Calculated properties

Q: What does r2SCAN give for Zn replacing Ga in InGaAl2O6 [#160] (on 1 of 4 sublattice sites)?
A: The unit-cell edge length a is 3.159 Å, the lattice constant c is 35.91 Å, the average nearest-neighbor distance at the 5-coordinate dopant site is 1.951 Å and the lattice volume change on a per-atom basis is 0.520 %.

Task: estimate the rev-vdW-DF2 result for a (10-10)-oriented Pd7Cu4Ga surface [#164] (7.3 Å thick).
Answer: work function φ 5.1 eV